Calculated properties

Q: What does GGA-PBEsol give for Rh₆CuNiAl₄ (I4/mmm, tetragonal) (-0.75% biaxial strain in the (100) plane)?
A: The total magnetic moment per atom is 0.14 μB/atom.

Q: What does optPBE-vdW give for RbNiPF₆ (P3, trigonal)?
A: The total magnetic moment per atom is 0.22 μB/atom.

Q: What does HSE give for FrMnBr2Cl (Cmcm) (remark: not the ground state)?
A: The total magnetic moment per atom is 1.00 μB/atom.

Q: What does HSE give for Zr₆Cr₃Ir₂Au (Cmmm, orthorhombic)?
A: The total magnetic moment per atom is 0.36 μB/atom.

Task: estimate the LDA+U result for EuRhGa (P4/nmm, tetragonal).
Answer: total magnetic moment per atom 2.36 μB/atom

Q: What does r²SCAN give for FePt (P4/nmm, tetragonal) (remark: doubtful: it relaxed to a cell whose proportions differ from the given one's by over 8%)?
A: The total magnetic moment per atom is 1.75 μB/atom.
As measured, FePt (L1_0, P4/mmm) has a saturation moment per atom of 1.7 μB (approximate value, magnetometry).

Task: estimate the rSCAN result for VAu (P4/nmm).
Answer: total magnetic moment per atom 0.49 μB/atom

Q: What does AM05 give for NbMnRu₂ (P4/mmm, tetragonal)?
A: The total magnetic moment per atom is 0.95 μB/atom.

Q: What does GGA-PBEsol give for Mo₃PtSe₈ (R3̄, rhombohedral)?
A: The total magnetic moment per atom is 0.31 μB/atom.

Q: What does r²SCAN give for stannite-type Cu₂CoSnSe₄?
A: The total magnetic moment per atom is 0.00 μB/atom.

Task: estimate the HSE result for CeNiGe3 (Fmm2).
Answer: total magnetic moment per atom 0.20 μB/atom

Task: estimate the r²SCAN result for MnNiCu (I4mm, tetragonal).
Answer: total magnetic moment per atom 1.44 μB/atom

Q: What does r2SCAN+rVV10 give for NiWO4 (P2/c) (-1% biaxial strain in the (001) plane) (remark: not the ground state)?
A: The total magnetic moment per atom is 0.33 μB/atom.

Task: estimate the revTPSS result for W₃Mn (Fm3̄m, cubic).
Answer: total magnetic moment per atom 0.32 μB/atom

Q: What does PBEsol+SOC give for PbFeO₃ (Pm3̄m, cubic)?
A: The total magnetic moment per atom is 0.71 μB/atom.

Q: What does WC give for Fe₂CuAl₃ (P4/mmm, tetragonal)?
A: The total magnetic moment per atom is 0.03 μB/atom.